tetragonal BeCu2SnTe4 (#82), -1.6% strain applied along the [100] axis by r2SCAN (remark: without LO-TO splitting) -> top optical phonon 424 cm⁻¹
rhombohedral Cs2N2Se (#166) by HSE06 (remark: without LO-TO splitting) -> top optical phonon 2473 cm⁻¹
tetragonal SeTa2 (#129), (001)-plane biaxial strain: +3% by rVV10 (remark: without LO-TO splitting) -> top optical phonon 209 cm⁻¹
orthorhombic MoNb5 (#65) by r2SCAN (remark: without LO-TO splitting) -> top optical phonon 232 cm⁻¹